Calculated properties

- Cd2OS (No. 62), neutral Cd vacancy defect (Vac_Cd) (4-fold site), 32 atoms/cell: PBEsol (remark: doubtful) net spin moment of the cell 0.284 μB, largest spin moment on one atom 0.045 μB
- SnS2 (No. 141), substitutional Ir on the Sn site (Ir_Sn), on 1 of 8 sublattice sites: PBEsol (remark: doubtful) net spin moment of the cell 0.309 μB, largest spin moment on one atom 0.072 μB
- dittmarite-type KH2CoPO5, neutral H vacancy defect (Vac_H), 40 atoms/cell: PBEsol net spin moment of the cell 13 μB, largest spin moment on one atom 2.649 μB
- BeAg2GeSe4 (I-4), Cl substituting for Se, 1 in 16: PBEsol+D3(BJ) net spin moment of the cell 0.932 μB, largest spin moment on one atom 0.126 μB
- ordered Cs2S0.5Se0.5 (No. 166), substitutional I on the S site (I_S), on 1 of 4 sublattice sites: r2SCAN (remark: doubtful: the moment doesn't fit the electron count, so bands are partly filled on this k-mesh) net spin moment of the cell 0.750 μB, largest spin moment on one atom 0.013 μB
- β-FeB4O7, substitutional Cu on the Fe site (Cu_Fe), on 1 of 4 sublattice sites: r2SCAN+rVV10 net spin moment of the cell 13 μB
- ordered Hf0.5Zr0.5O2 (No. 141), neutral Zr vacancy defect (Vac_Zr), 24 atoms/cell: optPBE-vdW (remark: doubtful: the moment doesn't fit the electron count, so bands are partly filled on this k-mesh) net spin moment of the cell 3.703 μB, largest spin moment on one atom 0.363 μB
- tavorite FeSO4F (No. 15), substitutional Mn on the Fe site (Mn_Fe), on 1 of 4 sublattice sites: r2SCAN+rVV10 (remark: not the ground state) net spin moment of the cell 19 μB, largest spin moment on one atom 4.138 μB
- Mg3V2O8 (No. 64), substitutional Na on the Mg site (Na_Mg) (site 2 of 2), on 1 of 6 sublattice sites: EV93 net spin moment of the cell 1 μB, largest spin moment on one atom 0.195 μB
- AlB5N6 (No. 156), substitutional Si on the B site (Si_B) (site 3 of 5), dopant: Si, 20%: LDA (remark: doubtful) net spin moment of the cell 0.091 μB, largest spin moment on one atom 0.071 μB
- 6H-Ba3CaRu2O9, neutral O vacancy defect (Vac_O) (next to 2 Ru), 30 atoms/cell: PBEsol (remark: not the ground state; doubtful) net spin moment of the cell 6.051 μB
- CsVCl6 (F-43m), Sn substituting for V, 1 in 4: HSE06 (remark: doubtful) net spin moment of the cell 1 μB